First-principles data

At the GGA-PBEsol level, a single Sb adatom on the Al(110) surface (remark: not checked against measurements) shows an energy of adsorption from the free atom (negative for stable adsorption) of -4.060 eV.

At the RPBE level, a single Cu adatom on two layers of pseudomorphic Ag on Ru(0001) (remark: the same calculation in r2SCAN+rVV10 missed its lab check on metal adatoms; a lower site may have been missed; the adatom is metastable, as it's lower once it enters or rearranges the surface; the added element's arrangement is assumed) shows an energy of adsorption from the free atom (negative for stable adsorption) of -2.831 eV.

At the GGA-PBEsol level, a single W adatom on the Cu(111) surface alloy with 25 at.% Co in the outermost layer (remark: the same calculation in r2SCAN+rVV10 missed its lab check on metal adatoms; the adatom is metastable, as it's lower once it enters or rearranges the surface; the added element's arrangement is assumed) shows an energy of adsorption from the free atom (negative for stable adsorption) of -5.401 eV.